With PBEsol ΔSCF on r2SCAN+rVV10 geometries, we obtain for a surface Zn atom (bonded to 3 O, and to Cl of the adsorbate; 0.2 Å below the adsorbate-free surface's top heavy atom; one of 2 alike) beside reacted BCl3 (split into BCl2 (on O and Zn) and Cl (on Zn)) on clean wurtzite ZnO(10-10) (adsorbed at an areal density of 0.75/nm²) (remark: its lab check passed, but had no case like this; its calibration, in a metal, may not carry over; other products may be lower) a Zn 2p3/2 core-level binding energy (CLBE, from the surface's pre-adsorption vacuum level, aligned to one measured peak) of 1026.67 eV.